HISS predicts that interstitial O near the interface of SiO2 on Si(001) under 1.5% biaxial compression (0.1 Å into the Si from interface 1, bonded to 2 Si at charge 0, bonded to 2 Si at charge -2) (remark: one site in one model; one charge is only metastable; the same calculation in HSE06 missed its lab check) has a transition level above valence band of Si (0/-2) of 2.69 eV.